Calculated properties

TaOAt2 (C2/m)
functional: r2SCAN+rVV10 shifted to the HSE06 gap
index of refraction at 589 nm approximately perpendicular to the bc-plane: 2.85
real part of the refractive index for E ∥ b at 589 nm: 3.19
refractive index n for 589 nm light polarised at 3° to the c axis: 3.37

C$_{18}$H$_{16}$N$_2$PtS$_2$ (Cc)
functional: r2SCAN+rVV10 shifted to the HSE06 gap
refractive index n for 589 nm light polarised at 9° to the c axis: 1.75
real part of the refractive index for E ∥ b at 589 nm: 2.27
index of refraction at 589 nm approximately perpendicular to the bc-plane: 2.38

Na$_2$SnF$_6$ (P4$_2$/mnm)
functional: r2SCAN shifted to the HSE06 gap
ordinary index n$_o$ at 589 nm (E ⊥ c): 1.38
refractive index along the c axis at 589 nm: 1.39

CuPtCl$_4$ (C2/c)
functional: r2SCAN+rVV10 shifted to the HSE06 gap
refractive index n for 589 nm light polarised at 13° to the c axis: 1.77
589 nm refractive index along an indicatrix axis inclined at 21° to a: 2.24
real part of the refractive index for E ∥ b at 589 nm: 2.25